| Crystal | Symmetry | Theory | ΔHf [eV per atom] |
|---|---|---|---|
| Fr2RbSbBr6 | Fm-3m | r2SCAN+rVV10 | -1.47 |